First-principles data

Q: What does rev-vdW-DF2 give for WCp2H2 adsorbed on bare Cu(111) (coverage 1.14 per nm², intact) (remark: the same calculation in r2SCAN+rVV10 missed its lab check)?
A: The E_ads (negative for stable adsorption) is -1.08 eV.

Task: estimate the RPBE-D3//r2SCAN+rVV10 result for GeH4 adsorbed on α-cristobalite SiO2(101) with 2.4 OSiMe3 and 2.4 OH per nm² (coverage 0.61 per nm², intact) (remark: not checked against measurements; one of several forms of this termination).
Answer: E_ads (negative for stable adsorption) -0.24 eV

Q: What does RPBE-D3//r2SCAN+rVV10 give for atomic H adsorbed on Si(100)-(2×1), with one NH2 and one H on each dimer, and every NH2 on the same side of the row (coverage 0.85 per nm²) (remark: not checked against measurements; a self-trapped state could be lower; the gap nearly closes, so it's sensitive to the cell and method)?
A: The E_ads (negative for stable adsorption) is -1.47 eV and the E(adsorbate/surface) − E(surface) − ½E(H2) is 0.82 eV.

Q: What does r2SCAN+rVV10 give for AlMeCl2 adsorbed on TiN(111), with a full layer of NH in the places of the next N (molecularly adsorbed at 1.08 per nm²) (remark: not checked against measurements; an idealized termination; counts from the monomer, though the vapour can be largely dimers)?
A: The E_ads (negative for stable adsorption) is -1.69 eV.

Q: What does rev-vdW-DF2 give for Al(CH3CH(CH2)CH3)2(CH2CHCH2) adsorbed on Al/Ni-terminated NiAl(110) (remark: this method missed its lab check; some starts fell apart, so it may be short-lived)?
A: The adsorption energy (negative values indicate binding) is -1.59 eV and the formation energy, ΔE_form, using solid Al, CH4 gas and H2 gas as references is 6.89 eV.

Task: estimate the RPA+rSE@PBEsol//r2SCAN+rVV10 result for HNMe2 adsorbed on hydroxylated anatase TiO2(001), with 4.7 terminal OH per nm² (coverage 0.78 per nm², intact) (remark: not checked against measurements; the real surface's reconstruction is left out; at best metastable, as a reacted form is lower in r2SCAN+rVV10).
Answer: E_ads (negative for stable adsorption) -1.24 eV

Q: What does RPBE//rev-vdW-DF2 give for the Mo2N(001) slab (β phase, Mo/N termination) with MoO2Br2 adsorbed (remark: the same calculation in rev-vdW-DF2 missed its lab check)?
A: The adsorption energy (negative values indicate binding) is -3.61 eV and the energy of formation from Mo(s), HBr(g), H2O(g) and H2(g) is -4.49 eV.

Task: estimate the r2SCAN+rVV10//rev-vdW-DF2 result for HMe-amd adsorbed on Si-terminated NiSi2(111) (HMe-amd: N,N'-dimethylacetamidine) (remark: the same calculation in rev-vdW-DF2 missed its lab check).
Answer: adsorption energy (negative values indicate binding) -1.63 eV and formation energy taking CH4(g), NH3(g) and H2(g) as reference states 3.51 eV

Task: estimate the rev-vdW-DF2//r2SCAN+rVV10 result for EtSH adsorbed on Ge(100)-(2×1), with one Cl on each dimer atom (molecularly adsorbed at 0.78 per nm²) (remark: not checked against measurements).
Answer: E_ads (negative for stable adsorption) -0.25 eV

Task: estimate the r2SCAN+rVV10//rev-vdW-DF2 result for adsorbed N2O on Ru(0001) with preadsorbed CO at 7.9 per nm² (in-plane cell area 1.02 nm²) (remark: the same calculation in rev-vdW-DF2 missed its lab check on clean surfaces).
Answer: adsorption energy (negative values indicate binding) -1.08 eV

Task: estimate the optB88-vdW//rev-vdW-DF2 result for AlClI2 adsorbed on Al-terminated γ-TiAl(110) (remark: the same calculation in rev-vdW-DF2 missed its lab check).
Answer: adsorption energy (negative values indicate binding) -2.21 eV and energy of formation from Al(s), HCl(g), HI(g) and H2(g) -5.26 eV

Q: What does rev-vdW-DF2//r2SCAN+rVV10 give for BCl3 on aminated monoclinic HfO2(001) bearing 3.8 nm⁻² bridging NH2 and 3.8 nm⁻² bridging OH (molecularly adsorbed at 0.95 per nm²) (remark: not checked against measurements; the surface is metastable, as it has a lower form)?
A: The E_ads (negative for stable adsorption) is -1.38 eV.